crystal  space group  case  method  remark  result
gallium(III) phosphide  -  Cr_Ga, charge 0, spin 3/2, about C3v symmetry, nucleus: P with 3 Ga at 2.35 Å and 1 Cr at 2.38 Å, 2.38 Å from the atom with the most spin  r2SCAN on HSE06 geometries  the isotropic part lacks core polarization  isotropic ³¹P hyperfine coupling a -13.4 MHz; axial ³¹P hyperfine coupling b (A∥ = a + 2b) 2.49 MHz
missing O atom with H added, near the boundary of amorphous HfO2 on amorphous Al2O3  -  in the amorphous HfO2, 5.5 Å away from interface 1  r2SCAN meta-GGA  one site in one model; shallow levels aren't counted; the passivant doesn't stay bonded at the defect; includes a wider rearrangement of the stack  stable charge with the Fermi level at the VBM of amorphous HfO2 3 e; stable charge with the Fermi level at the CBM of amorphous HfO2 1 e
surface reaction CH3CH(CH3)OH_ads → CH3CH(CH3)O_ads + H_ads on Rh(111) with 6.0 × 10¹⁴ cm⁻² of preadsorbed Cl  -  simulation cell of 1.01 nm² in the surface plane  harmonic transition-state theory on r2SCAN+rVV10//rev-vdW-DF2  the same calculation in rev-vdW-DF2 missed its lab check on clean surfaces' barriers; the slab's lower magnetic state isn't used; may be too fast, as any rise to the separated fragments isn't counted  log10 of the forward rate constant in s⁻¹ (200 °C) 1.4; log10 of the forward rate constant in s⁻¹ (300 °C) 3.3; log10 of the forward rate constant in s⁻¹ (400 °C) 4.7
monoclinic zirconium oxide  -  nearest-neighbor C_O–Sr_Zr pair, charge +1, spin 1/2, on the O site with 3 Zr at a mean 2.09 Å, about C1 symmetry, nucleus: Zr with 7 O at 2.02 to 2.42 Å and 1 C at 2.77 Å, 2.77 Å from the atom with the most spin  r2SCAN on HSE06 geometries  this charge is never the stable one; the isotropic part lacks core polarization; in a test radical the isotropic part was over 25% off the all-electron value  axial ⁹¹Zr hyperfine coupling b (A∥ = a + 2b) -1.59 MHz
hexagonal La2O3  P-3m1  N on O's site next to Si on La's site, charge +3, spin 1/2, on the O site with 4 La at a mean 2.39 Å, about C1 symmetry, nucleus: La with 7 O at 2.30 to 2.86 Å, 3.63 Å from the atom with the most spin  HSE06 hybrid DFT  the isotropic part lacks core polarization  principal ¹³⁹La hyperfine value (smallest in size) 4.67 MHz; principal ¹³⁹La hyperfine value (middle in size) 4.83 MHz; principal ¹³⁹La hyperfine value (largest in size) 14.8 MHz
o-hafnium dioxide  Pca21, no. 29  nearest-neighbor N_O–H_i pair, charge +1, spin 1/2, on the O site with 3 Hf at a mean 2.10 Å, about C1 symmetry, nucleus: N with 1 H at 1.02 Å and 3 Hf at 2.13 to 2.49 Å, part of the defect and with the most spin  HSE06 hybrid DFT  this charge is never the stable one; the electron may be partly the host's own  isotropic ¹⁴N hyperfine coupling a 18.1 MHz; axial ¹⁴N hyperfine coupling b (A∥ = a + 2b) 32.7 MHz; net spin on the atom (in its Voronoi cell) 0.630 electrons; net s spin on the atom (in its PAW sphere) 0.015 electrons; net p spin on the atom (in its PAW sphere) 0.445 electrons
amorphous Hf2Si2O5N2  -  one N2 molecule, at one cell's bottleneck, in a ring of 4 Hf, 2 Si, 1 N and 5 O atoms, centred 1.08 Å from the nearest atom of the undisturbed glass, closest contact N to O 2.35 Å, at the transition state  r2SCAN+rVV10  a learned potential made the glass; bonds of the glass change; for the intact gas, which may also react with the glass; the barrier is only a lower bound for its path  Bader charge of the molecule -0.17 e; bond length in the molecule 1.127 Å; largest displacement of an atom of the glass 1.66 Å; strain energy of the glass 3.14 eV
CH3OH* → CH2OH* + H* step on the (0001) facet of Ru precovered with 1.3 DMBD per nm²  -  1.59 nm² cell, dmbd: 2,3-dimethylbutadiene  rev-vdW-DF2  -  C-H distance in the transition state (breaking bond) 1.48 Å; magnitude of the transition state's imaginary frequency (rigid slab) 958 cm-1; net Bader charge on the adsorbate in the transition state -0.17 e; zero-point correction to the forward barrier -0.17 eV
W  Im-3m  ordered alloy with Zr on 1 of 16 W sites, neutral W15Zr cell of symmetry Pm-3m, in tension along [100], other stresses relaxed  r2SCAN meta-GGA  -  transverse strain (along [010], at 1% tensile strain) -0.3 %; transverse strain (along [010], at 2.5% tensile strain) -0.6 %; transverse strain (along [010], at 5% tensile strain) -1.3 %; transverse strain (along [010], at 7.5% tensile strain) -2.0 %; transverse strain (along [010], at 10% tensile strain) -2.7 %; transverse strain (along [010], at 12.5% tensile strain) -3.4 %
thermal ALD of Ir on Ir(211) from Ir(EtCp)(cod), then H2  -  doses: 10 Pa for 2 s then 100 Pa for 10 s, with 5 s purges, cod: 1,5-cyclooctadiene  a mean-field microkinetic model on optB88-vdW//rev-vdW-DF2 (worse than guessing on published processes)  this model missed its lab check; every site acts as a step edge in the model; the precursor already loosens a ligand as it lands; the model has no sink for the precursor's carbon, so any that stays limits growth; near this end, the cycles swing, perhaps falsely, and their mean is taken  lowest temperature of the ALD window (scanned from 50 to 400 °C) 375 °C
As in place of one Si atom 1.9 Å below the Co/Si-terminated CoSi2(110) surface  -  -  rev-vdW-DF2  -  height of As above the clean surface's top atoms -1.83 Å; displacement of As from the lattice site 0.05 Å; distance from As to the nearest Co 2.29 Å; distance from As to the nearest Si 2.70 Å; Bader charge of As -0.06 e; largest displacement of a host atom 0.17 Å
SiO2(101) (α-cristobalite, 4.9 single silanols/nm²)  -  band of the O-O stretch of OH bonded to Hf and O (one mode per cell) at the reacting site after the step O-HfCl3* + H2O2 → O-HfCl2(OOH)* + HCl (earlier: HfCl4 binds at O-H and loses Cl as HCl), lateral cell size 1.6 nm²  r2SCAN+rVV10  not checked against measurements; the product may have lower forms  infrared intensity (per cell, field normal to the surface) 2.1 km/mol
Si-Si bond cleavage in SiH(SiH3)2-SiH3 (a cluster model of silicon) by F⁻ in aqueous solution  -  no extra explicit waters, [etchant] = 1 mol/L, by an associative mechanism  ωB97M-V/SMD//B3LYP-D4  this method missed its lab check; rough, as its top isn't a saddle; with so few waters the barrier may be far off  Gibbs energy barrier at 25 °C (largest rise from the reactants or any minimum reached first) 63.0 kJ/mol; log10 of the Eyring rate per bond in s⁻¹ (25 °C, 1 mol/L of etchant) 1.8; log10 of the second-order Eyring rate constant per bond in L mol⁻¹ s⁻¹ (25 °C, dilute limit) 6.1
amorphous In-Zn oxide (In:Zn = 2:1)  -  Zn atom (bonded to 4 O; 1.88 Å from the defect) at an O vacancy (charge +2; the missing O was bonded to 1 In and 3 Zn; nearest metals Zn at 1.9 Å, Zn at 2.3 Å, Zn at 2.4 Å, In at 2.5 Å and In at 3.3 Å)  r2SCAN meta-GGA  not checked against measurements; a learned potential made the glass; without the cell's charged background, about 0.2 eV higher per unit of positive charge; with the core hole its sign may differ  initial-state Zn 1s binding-energy shift (relative to its element's mean in the defect-free film) 0.40 eV; initial-state Zn 1s binding-energy shift (relative to the same atom without the defect) 0.26 eV
MgO  Fm-3m  Ti on Mg's site next to a vacancy of Mg, charge -2, spin 1, about C2v symmetry, nucleus: O with 6 Mg at 2.07 to 2.18 Å, 4.7 Å from the atom with the most spin, mean of 4 alike  r2SCAN on HSE06 geometries  in a test radical the isotropic part was over 25% off the all-electron value  isotropic ¹⁷O hyperfine coupling a -0.44 MHz; axial ¹⁷O hyperfine coupling b (A∥ = a + 2b) -0.13 MHz
indium(III) phosphide  -  interstitial helium (He_i) diffusion, path: the lowest for long-range travel, charge 0  DFT (PBEsol)  a rival form or path lies close; the same calculation in r2SCAN missed its lab check  lowest principal value of the saddle's elastic dipole less the ground state's orientation average (positive if it expands the crystal) -1.6 eV; middle principal value of the saddle's elastic dipole less the ground state's orientation average (positive if it expands the crystal) 2.3 eV; highest principal value of the saddle's elastic dipole less the ground state's orientation average (positive if it expands the crystal) 2.3 eV